Calculated properties

When γ-InSe (R3m) with P on 3.12% of the Se sites (5.3×10²⁰ cm⁻³) (bulk layered crystal, periodic array of neutral dopants, site beside 3 In (in its layer's lower half, along z), at the undoped r2SCAN+rVV10 lattice, site symmetry 3m, no spin-orbit coupling) is calculated with HSE06 on r²SCAN+rVV10 geometries (remark: not checked against measurements; another form is close in energy, and other methods may prefer it), the hole–dopant coupling strength (RMS matrix element × cell volume, Δk = 0.52 Å⁻¹, 0.36 eV from the VBM) is 250 eV Å³.

When GaP (F-43m) with Ge on 3.12% of the P sites (7.7×10²⁰ cm⁻³) (periodic array of neutral dopants, at the undoped r2SCAN lattice, no spin-orbit coupling) is calculated with r2SCAN (remark: not checked against measurements), the hole–dopant coupling strength (RMS matrix element × cell volume, Δk = 0.58 Å⁻¹, 0.27 eV from the VBM) is 110 eV Å³.

We ran HSE06 on r²SCAN geometries on AlAs (F-43m) with C on 3.12% of the As sites (6.8×10²⁰ cm⁻³) (periodic array of neutral dopants, at the undoped r2SCAN lattice, no spin-orbit coupling) (remark: not checked against measurements) and found that its hole–dopant coupling strength (RMS matrix element × cell volume, Δk = 0.55 Å⁻¹, 0.17 eV from the VBM) is 58 eV Å³.

When magnesium-doped GaAlAs2 (P-4m2) containing 6.8×10²⁰ cm⁻³ of substitutional Mg_Al (6.25% of that sublattice) (neutral dopants arranged periodically in an ordered alloy, fixed undoped r2SCAN cell, without spin-orbit interaction) is calculated with TASK on r²SCAN geometries (remark: not checked against measurements), the hole–dopant coupling strength (RMS matrix element × cell volume, Δk = 0.55 Å⁻¹, 0.21 eV from the VBM) is 2 eV Å³.

When diamond-structure Ge (Fd-3m) in which Cd replaces 1.56% of the atoms (N_Cd = 6.8×10²⁰ cm⁻³) (neutral dopants in a periodic supercell, undoped r2SCAN lattice parameters, without SOC, CBM taken at L) is calculated with r2SCAN (remark: not checked against measurements), the hole–dopant coupling strength (RMS matrix element × cell volume, Δk = 0.55 Å⁻¹, 0.38 eV from the VBM) is 180 eV Å³.

When AlAs (F-43m) with Si on 6.25% of the As sites (1.4×10²¹ cm⁻³) (periodic array of neutral dopants, at the undoped r2SCAN lattice, no spin-orbit coupling) is calculated with LAK on r²SCAN geometries (remark: not checked against measurements), the hole–dopant coupling strength (RMS matrix element × cell volume, Δk = 0.78 Å⁻¹, 0.18 eV from the VBM) is 120 eV Å³.

We ran r2SCAN on beryllium-doped Si3Ge (P-4m2) containing 7.5×10²⁰ cm⁻³ of substitutional Be_Ge (6.25% of that sublattice) (neutral dopants arranged periodically in an ordered alloy, fixed undoped r2SCAN cell, without spin-orbit interaction) (remark: not checked against measurements) and found that its hole–dopant coupling strength (RMS matrix element × cell volume, Δk = 0.57 Å⁻¹, 0.32 eV from the VBM) is 100 eV Å³.

When GaSb:Cd (F-43m, [Cd] = 1.1×10²¹ cm⁻³, 6.25% of the Ga sublattice) (periodic dopant array, charge state q = 0, cell fixed to the undoped r2SCAN+rVV10 lattice, no SOC) is calculated with TASK on r²SCAN geometries (remark: not checked against measurements), the hole–dopant coupling strength (RMS matrix element × cell volume, Δk = 0.73 Å⁻¹, 0.32 eV from the VBM) is 110 eV Å³.

We ran r2SCAN on the F-43m GaSb host with silicon incorporated at 1.56% of the antimony lattice positions (2.7×10²⁰ cm⁻³) (periodic dopant array, charge state q = 0, cell fixed to the undoped r2SCAN+rVV10 lattice, no SOC) (remark: not checked against measurements) and found that its hole–dopant coupling strength (RMS matrix element × cell volume, Δk = 0.45 Å⁻¹, 0.22 eV from the VBM) is 25 eV Å³.

We ran LAK on r²SCAN geometries on GaAs:Hg (F-43m, [Hg] = 1.4×10²¹ cm⁻³, 6.25% of the Ga sublattice) (periodic neutral impurities, r2SCAN lattice of the undoped host, spin-orbit coupling neglected) (remark: not checked against measurements) and found that its hole–dopant coupling strength (RMS matrix element × cell volume, Δk = 0.78 Å⁻¹, 0.29 eV from the VBM) is 130 eV Å³.

When AlSb:Cd (F-43m, [Cd] = 1.1×10²¹ cm⁻³, 6.25% of the Al sublattice) (periodic dopant array, charge state q = 0, cell fixed to the undoped r2SCAN+rVV10 lattice, no SOC) is calculated with r2SCAN (remark: not checked against measurements), the hole–dopant coupling strength (RMS matrix element × cell volume, Δk = 0.72 Å⁻¹, 0.22 eV from the VBM) is 120 eV Å³.

When beryllium-doped GaAlAs2 (P-4m2) containing 3.4×10²⁰ cm⁻³ of substitutional Be_Ga (3.12% of that sublattice) (neutral dopants arranged periodically in an ordered alloy, fixed undoped r2SCAN cell, without spin-orbit interaction) is calculated with LAK on r²SCAN geometries (remark: not checked against measurements), the hole–dopant coupling strength (RMS matrix element × cell volume, Δk = 0.48 Å⁻¹, 0.17 eV from the VBM) is 24 eV Å³.